{"compound": "amorphous Si3N4 with 4.3 NH2 and 4.3 NH per nm²", "system": "reaction N-H* + Hf(NMe2)4 → N-Hf(NMe2)3* + HNMe2 (Hf(NMe2)4 = tetrakis(dimethylamido)hafnium) at a full inhibitor layer of pinacolborane (bound by HBpin + H* → BC6H12O2* + H2; 1.7 per nm²), less one molecule per cell,, 1.16 nm² cell", "method": "r²SCAN+rVV10", "remark": "one patch of a glass that a learned potential made; the slab has a lower form", "qB(reacting Hf, TS) from Bader charge analysis [e]": 2.49}
{"compound": "amorphous HfO2 with 6.7 OH per 100 Å² of surface", "system": "reaction SiMe2(nOct)(NMe2) → SiMe2(nOct)* + NMe2* (SiMe2(nOct)(NMe2) = (dimethylamino)dimethyl(octyl)silane), cell footprint 2.39 nm²", "method": "r²SCAN+rVV10", "remark": "one patch of a glass that a learned potential made", "qB(reacting Hf, TS) from Bader charge analysis [e]": 2.69, "qB(reacting O, TS) from Bader charge analysis [e]": -1.48, "qB(reacting Si, TS) from Bader charge analysis [e]": 2.95, "qB(reacting N, TS) from Bader charge analysis [e]": -1.24}
{"compound": "Cu (111), bare", "system": "reaction Hf(NMe2)4 → Hf(NMe2)3* + NMe2* (Hf(NMe2)4 = tetrakis(dimethylamido)hafnium) at a full inhibitor layer of 1,3-diisopropylimidazol-2-ylidene (bound by IiPr → IiPr*; 1.3 per nm²), cell footprint 1.48 nm²", "method": "r²SCAN+rVV10", "remark": "an unconfirmed saddle; the inhibitors move aside, over an unknown barrier", "qB(reacting Hf, TS) from Bader charge analysis [e]": 2.23, "qB(reacting N, TS) from Bader charge analysis [e]": -1.13}
{"compound": "Mo (110), bare", "system": "reaction Hf(MeCp)2Me2 → Hf(MeCp)Me2* + MeCp* (Hf(MeCp)2Me2 = dimethylbis(methylcyclopentadienyl)hafnium), cell footprint 1.12 nm²", "method": "r²SCAN+rVV10", "remark": "crowded by its periodic images; the saddle covers only part of the step; the saddle may be that of another motion", "qB(reacting Hf, TS) from Bader charge analysis [e]": 1.72}
{"compound": "bare CoSi2(111) with the surface stacking sequence Si/Co/Si", "system": "reaction HfCl4 → HfCl3* + Cl* at a full inhibitor layer of butanethiol (bound by BuSH → C4H9S* + H*; 3.6 per nm²), cell footprint 1.10 nm²", "method": "r²SCAN+rVV10", "remark": "an unconfirmed saddle", "qB(reacting Hf, TS) from Bader charge analysis [e]": 2.21, "qB(reacting Cl, TS) from Bader charge analysis [e]": -0.73}
{"compound": "amorphous SiO2 after drying, with exposed, strained Si and a free OH coverage of 1.4 per nm²", "system": "reaction [C6H5N]H* + Hf(NMe2)4 → [C6H5N]Hf(NMe2)3* + HNMe2 (Hf(NMe2)4 = tetrakis(dimethylamido)hafnium) at a full inhibitor layer of aniline (bound by aniline → C6H6N* + H*; 1.4 per nm²), less one molecule per cell,, cell footprint 1.45 nm²", "method": "r²SCAN+rVV10", "remark": "one patch of a glass that a learned potential made; the slab has a lower form", "qB(reacting Hf, TS) from Bader charge analysis [e]": 2.42}
{"compound": "W (110), bare", "system": "reaction Hf(OiPr)4 → Hf(OiPr)3* + OiPr* (Hf(OiPr)4 = tetraisopropoxohafnium) at a full inhibitor layer of aniline (bound by aniline → C6H6N* + ½ H2; 2.7 per nm²), cell footprint 1.48 nm²", "method": "r²SCAN+rVV10", "qB(reacting Hf, TS) from Bader charge analysis [e]": 2.60, "qB(reacting O, TS) from Bader charge analysis [e]": -1.21}